HSE06 hybrid DFT predicts that BaPbZr2O6 (#107) has a calculated band-gap energy of 4.73 eV.
HSE06@PBE gives Zn5HgTe6 (P3m1) a calculated band-gap energy of 1.52 eV.
optB88-vdW predicts that a sheet of Bi2OSe2 has a calculated band-gap energy of 0.95 eV.
r2SCAN meta-GGA gives Y2HfSiO7 (#8) (+1% uniaxial strain along [001]) a calculated band-gap energy of 5.36 eV.